Calculated properties

With r2SCAN+rVV10, we obtain for Ir substituting for Ge in Ti4Co7Ge6 (Im-3m) (1 in 12) an average DOS within approximately ±0.4 eV of the Fermi level of 0.576 states/eV per atom.
With r2SCAN+D3(BJ), we obtain for VSn$_2$TaTe$_7$Se (Pm, monoclinic) an average DOS within approximately ±0.4 eV of the Fermi level of 0.462 states/eV per atom and an excess enthalpy over a mechanical mixture of P2/m VSn$_2$TaSe$_8$ and P2/m VSn$_2$TaTe$_8$ of 29.46 meV atom⁻¹.
With PBEsol, we obtain for P substituting for Se in CuTeSe (P213) (12.5% P) an average DOS within approximately ±0.4 eV of the Fermi level of 0.607 states/eV per atom.
With BEEF-vdW, we obtain for infinite-layer SrCuO$_2$ an average DOS within approximately ±0.4 eV of the Fermi level of 0.203 states/eV per atom.
Calculations on VMo3B4 (Pm) with r²SCAN yield an average DOS within approximately ±0.4 eV of the Fermi level of 0.480 states/eV per atom, a G$_{VRH}$ of 183.3 GPa, a VRH Young's modulus of 460.4 GPa, an excess enthalpy over a mechanical mixture of Pnma VB and Pnma MoB of -12.37 meV atom⁻¹, a VRH Poisson's ratio of 0.256 and a polycrystalline longitudinal sound velocity of 8.399 km/s.
With LAK, we obtain for ZrCo$_5$ (F-43m, cubic) an average DOS within approximately ±0.4 eV of the Fermi level of 0.907 states/eV per atom, an electron spin polarization in an energy window around E$_F$ of -55.24 % and a maximum local spin moment of 1.991 μ_B.
With r2SCAN+SOC, we obtain for a neutral tin antisite on the antimony site in Au$_5$Sn$_2$Sb$_2$ (C2/m, monoclinic) (27-atom host supercell) an average DOS within approximately ±0.4 eV of the Fermi level of 0.363 states/eV per atom.
Calculations on an indium-for-aluminum substitution in Fe$_2$CoAl$_4$ (I4/mmm, tetragonal) (substituted fraction x = 1/16) with r²SCAN (remark: doubtful: the average over energy may be far from the value at the Fermi level itself, and can even change the other way) yield an average DOS within approximately ±0.4 eV of the Fermi level of 0.693 states/eV per atom.